DFT results

## CaY₅Ru₄ (P4/mmm, tetragonal)
DFT-HSE06 results
remark: doubtful: it includes the strain energy of another functional's geometry
formation energy from the elements: -0.38 eV/atom

## Fe2SnBiO6 (R3), neutral Bi-on-Sn antisite, 40-atom cell
DFT-HSE06 results
remark: not the ground state
density of states within about 0.4 eV of the Fermi energy: 0.017 states/eV per atom
M_tot per cell: 37 Bohr magnetons
maximum spin magnetic moment on a single atom: 4.141 Bohr magnetons

## Ga₃PAs₂ (P3m1, trigonal), neutral vacancy on the Ga sublattice (site 4 of 6), relative to the pure elements, supercell of 36 atoms
DFT-PBEsol results
remark: doubtful
defect formation energy: 2.94 eV

## BaLaMnNbO₆ (P1, triclinic), neutral vacancy on the O sublattice (site 1 of 6), cell size N_atoms = 30
DFT-r2SCAN results
remark: not the ground state
calculated largest eigenvalue gap in the neighborhood of the Fermi level: 0.554 eV
calculated gap between the highest occupied and lowest unoccupied levels: 0.554 eV

## Ti₆NO (P3̄1c, trigonal), (101̄1) facet, 8.0 Å thick
BEEF-vdW results
density of states within about 0.2 eV of the Fermi energy: 1.042 states/eV per atom

## TaNiGe (Pnma), (001) surface, 14.2 Å film
DFT-HSE06 results
calculated E_g: 0.00 eV

## Sr₂Ir₄InGe₃ (P4̄m2, tetragonal), neutral vacancy on the Ir sublattice (site 2 of 3), cell size N_atoms = 30
r2SCAN+SOC results
density of states within about 0.4 eV of the Fermi energy: 0.451 states/eV per atom

## In2Au2Sn3 (I4mm), Ag substituting for In (12-fold site), 1 in 10
DFT-PBEsol results
ΔE_sub: 0.31 eV

## LaNiCuAl₂ (P4/nmm, tetragonal)
SevenNet-0 (machine-learned potential) results
formation energy from the elements: -0.53 eV/atom

## Ge₇SSe₅Te (Cm, monoclinic), P substituting for Se (site 4 of 5), 1 in every 15 substituted
DFT-HSE06 results
calculated largest eigenvalue gap in the neighborhood of the Fermi level: 0.274 eV
calculated gap between the highest occupied and lowest unoccupied levels: 0.000 eV

## Cs₂RbTaS₂Se₂ (Fmm2, orthorhombic)
DFT-PBEsol results
directional harmonic mean hole mass ⟨1/m_h*⟩⁻¹: 1.614 m₀
Hill-averaged shear modulus G_H: 5.14 GPa
E_VRH: 13.92 GPa
maximum zone-centre phonon frequency ω_max of the modelled cell: 425.1 cm⁻¹
E_mix (ref. Rb₃TaS₂Se₂ and Cs₃TaS₂Se₂, both Fmm2): 7.750 meV per atom
VRH Poisson's ratio: 0.354

## Mn₂FePtPd₈ (Cm, monoclinic)
HSE12s results
calculated E_g: 0.00 eV

## TiSn₂TaS₈, neutral vacancy on the S sublattice (next to 2 Sn and 1 Ti) in a sheet, cell size N_atoms = 36
DFT-PBEsol results
density of states within about 0.4 eV of the Fermi energy: 0.158 states/eV per atom

## Cr₃Si (Pm3̄n, cubic), As substituting for Cr, 1 in every 24 substituted
revTPSS results
remark: doubtful: it includes the strain energy of another functional's geometry
ΔE_sub: 2.16 eV

## Ni₂Co₄PdPt (Pm, monoclinic)
DFT-HSE06 results
remark: doubtful
atomic volume: 13.0 Å³/atom

## Ta₂Ti₃WMo₁₀ (Pmmm, orthorhombic)
DFT-r2SCAN results
theoretical density: 10.78 g cm⁻³
avg. NN distance r_NN: 2.732 angstrom
lattice constant a: 6.330 angstrom
unit-cell parameter b: 6.331 angstrom
c-axis lattice parameter: 6.335 angstrom
mean W–neighbor distance (8 nearest neighbors): 2.723 angstrom